Simulation summary

- amorphous In-Ga-Zn oxide (In:Ga:Zn = 10:1:1), In atom (neighbours O at 2.08, 2.14, 2.26 and 2.26 Å; H at 1.76 Å; nearest metal In at 3.26 Å; 1.76 Å from the defect) at interstitial H (charge -1; as H on metal; nearest metals In at 1.8 Å, In at 2.1 Å, Ga at 2.9 Å, In at 3.6 Å and In at 3.7 Å): LAK on r2SCAN geometries (remark: such values missed their lab check, which had only other elements; a learned potential made the glass; usually not the lowest form at this charge) ¹¹⁵In NQCC (C_Q) -379 MHz, asymmetry parameter of the nuclear quadrupole interaction 0.64
- amorphous InGaZnO4, In atom (bonded to 5 O; to 6 O without the defect; 2.35 Å from the defect) at an O vacancy (charge +2; the missing O was bonded to 2 In and 2 Zn; nearest metals Zn at 2.1 Å, In at 2.3 Å, In at 2.4 Å, Zn at 2.6 Å and Ga at 3.2 Å): LAK on r2SCAN geometries (remark: such values missed their lab check, which had only other elements; a learned potential made the glass) ¹¹⁵In NQCC (C_Q) 208 MHz
- amorphous In-Ga-O with In:Ga = 3:1, In atom (bonded to 6 O at 2.08 to 2.37 Å) (the higher in coupling of 2 such), defect-free, quenched sample 3: r²SCAN (remark: such values missed their lab check, which had only other elements; a learned potential made the glass; the sign means little, as η is near 1) ¹¹⁵In NQCC (C_Q) 221 MHz, asymmetry parameter of the nuclear quadrupole interaction 0.95
- In-Ga-Zn oxide (amorphous, 2:1:1 metal atomic ratio), In atom (bonded to 5 O; to 6 O without the defect; 2.20 Å from the defect) at an O vacancy (charge 0; the missing O was bonded to 2 In and 2 Zn; nearest metals Zn at 1.6 Å, In at 1.9 Å, In at 2.2 Å, Zn at 2.4 Å and In at 3.5 Å): LAK on r2SCAN geometries (remark: such values missed their lab check, which had only other elements; a learned potential made the glass) ¹¹⁵In NQCC (C_Q) -123 MHz
- amorphous In2O3, In atom (bonded to 5 O at 2.04 to 2.22 Å) (the higher in coupling of 2 such), defect-free, quenched sample 1: LAK on r2SCAN geometries (remark: such values missed their lab check, which had only other elements; a learned potential made the glass) ¹¹⁵In NQCC (C_Q) 176 MHz